Simulation summary

Within r²SCAN+rVV10, La5As4N (I4, #79) is found to have a hole mass (in the ab plane) of 0.36 m_e and a hole mass (along c) of 1.5 m_e.
4H-barium manganese trioxide (P6_3/mmc, #194) was studied in r²SCAN+U, where its hole mass (in the ab plane) equals 2.8 m_e and its hole mass (along c) equals 3.2 m_e.
Within r2SCAN, mullite-type Al2Ga2Bi2O9 is found to have an elastic constant (C44) of 75.0 GPa, an elastic constant (C55) of 54.8 GPa and an elastic constant (C66) of 87.1 GPa.
Within r²SCAN+rVV10, VTe4At (P-1, #2) is found to have an electrons per atom (filled shells, At 6p) of 5.3 and a band centre from the valence band top (filled shells, At 6p) of -1.70 eV.
Within r2SCAN, PdZrF6 (R-3) is found to have a largest spin moment within a sphere of 1.47 μB.
Mn2Zr3 (C2/c, #15) was studied in r2SCAN, where its net moment equals 0.95 μB per atom.
Hf5ScN3 (C2/m, #12) was studied in r2SCAN, where its states at the Fermi level equals 0.37 per eV per atom.
AlGaMgTe4 (I-4, #82) was studied in r²SCAN+rVV10, where its mean electron mass equals 0.51 electron masses.
AlIn3Sb4 (P-43m, #215) was studied in r²SCAN+rVV10 shifted to the HSE06 gap, where its direct absorption at 589 nm equals 20 per μm and its efficiency of an ideal solar cell 0.5 μm thick by direct absorption equals 25.2 %.
Within r²SCAN+rVV10, UTlTe2Cl (P2_1/m, #11) is found to have a mean Bader charge (Tl) of 0.58 e, a mean Bader charge (U) of 1.89 e, a mean Bader charge (Te) of -0.91 e and a mean Bader charge (Cl) of -0.65 e.
PbAgNaCl4 (Imma, #74) was studied in r²SCAN shifted to the HSE06 gap + spin-orbit coupling, where its onset of direct absorption at 1 per μm equals 3.92 eV, its calculated onset above band gap equals 0.16 eV, its onset of direct absorption at 10 per μm equals 4.12 eV, its direct absorption at 589 nm equals 0.00 per μm and its efficiency of an ideal solar cell 0.5 μm thick by direct absorption equals 0.1 %.
Within HSE06, PuPbAgCl6 (P4_2nm, #102) is found to have a calculated band gap of 3.52 eV.
AgCu4Yb (F-43m, #216) was studied in r2SCAN, where its bulk modulus equals 110 GPa.
Sc2PS (R-3m, #166) was studied in r2SCAN, where its elastic constant (C11) equals 194 GPa, its elastic constant (C12) equals 50.9 GPa, its elastic constant (C13) equals 63.3 GPa, its elastic constant (C33) equals 173 GPa, its elastic constant (C44) equals 84.1 GPa and its elastic constant (C14) equals 18.7 GPa.
CrMn4S8 (R-3m, #166) was studied in r2SCAN, where its bulk modulus equals 60 GPa.
C11H16Cl3N3OV (P2_1, #4) was studied in r²SCAN+rVV10, where its energy above hull equals 194 meV/atom, its cohesive energy equals 4.59 eV/atom and its density equals 1.64 g/cm³.